HfTiS2Se2 in C2/m by vdW-DF-cx → computed Eg 0.00 eV
EuAuGe in P-6m2 by M06-SX → computed Eg 0.00 eV
Al2Ga2S5Se in C2 by HSE06 → computed Eg 2.06 eV
Ag2RhCu in P4mm, on the lattice of Ir2RhCu by r²SCAN+SOC → computed Eg 0.00 eV
TiZrSnSe6 in R3 by r²SCAN+SOC (remark: doubtful: the gap is so narrow that the bands may be crossed or inverted) → computed Eg 0.05 eV
Pd3SeS5 in P3m1 by rVV10 → average volume per atom 18.7 A^3/atom
Cs2NaCdF6 in Fm-3m by SevenNet-0 (machine-learned potential) → E_form -2.34 eV atom⁻¹
RuCuIr2 in Fm-3m by LDA (remark: doubtful: the cell is unstable against strain in DFT) → elastic stiffness coefficient c11 170.8 GPa, elastic stiffness coefficient c12 377.9 GPa, elastic stiffness coefficient c44 111.8 GPa
SrMoF6 in I4/m by optB88-vdW → total magnetic moment per atom 0.25 Bohr magnetons per atom
Ti2Mo in Cmcm by HSE06 → average volume per atom 16.3 A^3/atom
CuZnBi in F-43m by PBEsol (remark: without LO-TO splitting) → highest-frequency Γ mode without LO–TO splitting 156 cm-1
SiSTe in R-3m, +1.5% biaxial strain in the (0001) plane by r²SCAN+D3(BJ) → average volume per atom 23.1 A^3/atom